Computed values

PBE predicts that the (11-20) surface of GaAlNAs (P3m1) (7.0 Å film) has an E_vac − E_VBM of 4.87 eV.
optB86b-vdW predicts that a 2D form of ZnGeBr₆ (R3, No. 146) (2 layers) (remark: doubtful: the reference from which the result counts may be unsound) has an E_vac − E_VBM of 7.02 eV.
r²SCAN gives a chalcopyrite AISe(110) slab (I4̄2d, No. 122) (6.6 Å film) an E_vac − E_VBM of 5.91 eV.
rSCAN gives a 2D form of Sn₃S₅Se (R3, No. 146) (3 layers) (remark: doubtful) an E_vac − E_VBM of 7.02 eV.
PBEsol predicts that the (010) face of InGaAlP₃ (indium gallium aluminum phosphide) (Cm, No. 8) (5.9 Å film) has an E_vac − E_VBM of 5.45 eV.
revPBE+D3(BJ) predicts that a 2D form of diantimony tritelluride (R3̄m, No. 166) (2 layers) has an E_vac − E_VBM of 4.56 eV.
r²SCAN gives a HInO₂(100) slab (Pmn2₁, No. 31) (10.0 Å film) an E_vac − E_VBM of 6.70 eV.
revPBE gives a wurtzite mercury(II) telluride(101̄0) slab (P6₃mc, No. 186) (8.0 Å film) an E_vac − E_VBM of 4.76 eV. In the lab, HgTe (F-43m) shows an ionisation energy of 5.5 eV (photoelectric threshold).
rev-vdW-DF2 predicts that a sheet of Bi3SbS2TeSe3 (Cm) (1 layer) (remark: doubtful) has an E_vac − E_VBM of 6.16 eV.
HSE06@PBE predicts that a monoclinic digallium trisulfide(010) slab (9.8 Å film) has an E_vac − E_VBM of 6.94 eV.
HSE06@PBE gives a 2D form of ordered Sn₀.₅Ge₀.₅S (Pmc2₁, No. 26) (1 layer) (remark: doubtful) an E_vac − E_VBM of 5.40 eV.
LDA gives a C2/c iron(II) metasilicate clinopyroxene(001) slab (5.0 Å film) an E_vac − E_VBM of 5.50 eV.
PBE0@PBE gives a 2D form of PbSnO₂ (lead tin oxide) (P4/nmm, No. 129) (3 layers) (remark: doubtful) an E_vac − E_VBM of 4.25 eV.
PBE gives a carbon(111) slab (Fd3̄m, No. 227) (22.6 Å film, hydrogen-capped) an E_vac − E_VBM of 3.40 eV.
PBE predicts that a SnSi₂Ge₃(100) slab (Pmn2₁, No. 31) (6.2 Å film, hydrogen-capped) has an E_vac − E_VBM of 4.75 eV.
PBE predicts that the (112̄0) face of CdHg₂S₃ (cadmium mercury sulfide) (P3m1, No. 156) (6.3 Å film) has an E_vac − E_VBM of 5.70 eV.
PBE predicts that a (110) film of AlAs (about 14 Å thick) has an E_vac − E_VBM of 5.32 eV.
PBE gives the (100) surface of PbMgO2 (P4/nmm) (6.4 Å film) an E_vac − E_VBM of 5.49 eV.
PBE predicts that a 2D form of PtPdS₄ (platinum palladium sulfide) has an E_vac − E_VBM of 6.12 eV.
rSCAN predicts that a sheet of BN (Fmm2) (1 layer) has an E_vac − E_VBM of 6.11 eV.
HSE06@PBE gives a ferroelectric lithium metaniobate(112̄0) slab (R3c, No. 161) (5.1 Å film) an E_vac − E_VBM of 7.48 eV.
LDA gives the (100) surface of Ga2AlAs3 (I-4m2) (8.1 Å film) an E_vac − E_VBM of 5.13 eV.
LDA gives a (100) slab of Ga₂InP₂As (about 8 Å thick (on the ordered crystal's own axes), with N for the outermost As) an E_vac − E_VBM of 5.34 eV.
PBEsol gives the (010) surface of LiBO2 (P21/c) (4.4 Å film) an E_vac − E_VBM of 7.46 eV.
r2SCAN+rVV10 predicts that a 2D form of zirconium chloronitride (R3̄m, No. 166) (2 layers) has an E_vac − E_VBM of 6.86 eV.
LDA predicts that the (11-20) surface of LiZnSb (P63mc) (6.5 Å film) has an E_vac − E_VBM of 4.63 eV.
HSE06@PBE predicts that a sheet of NbMo2ReS8 (Pm) (2 layers) (remark: doubtful) has an E_vac − E_VBM of 5.38 eV.
LAK predicts that a 2D form of PtZnO₂ (platinum zinc oxide) (P4/nmm, No. 129) (2 layers) has an E_vac − E_VBM of 5.91 eV.
PW91 gives the (100) surface of In2AlP3 (I-4m2) (4.1 Å film) an E_vac − E_VBM of 5.36 eV.
r2SCAN+rVV10 predicts that a 2D form of BiSbTe₃ (P2₁/m, No. 11) (2 layers) has an E_vac − E_VBM of 4.92 eV.
r²SCAN gives the (112̄0) face of K-Cd-Zn-Bi compound K₂CdZnBi₂ (P6̄m2, No. 187) (4.8 Å film) an E_vac − E_VBM of 3.68 eV.
PBE gives an AlBN₂(112̄0) slab (P3m1, No. 156) (7.1 Å film) an E_vac − E_VBM of 5.01 eV.